## SiCl* on CsCl-structured RuSi(110), Ru/Si-terminated, precovered with 14.4 Si nm⁻², simulation cell of 0.97 nm² in the surface plane
rev-vdW-DF2 results
remark: the surface itself rearranges; an adsorbed state may be short-lived
nearest-neighbour distance from adsorbate Si to surface Si: 2.27 angstrom
Si–Cl bond distance in the adsorbate: 2.08 angstrom